First-principles data

- bromine-modified germanium (100) (starting surface: clean, p(2×2) asymmetric dimers, amount added: 6.3 atoms/nm²), recoil ejection of GeBr from the surface, center-of-mass impulse on GeBr along the outward normal, with its Ge atom 2.18 Å below the highest atom and 3 Ge-Ge bonds to the substrate, cell area 1.28 nm², T = 0 K: r²SCAN average Ge–Ge bond distance to the substrate before the kick 2.47 Å, d(Ge-Br) within the group, prior to the kick 2.31 Å, net charge of the group from Bader analysis before the impulse -0.01 e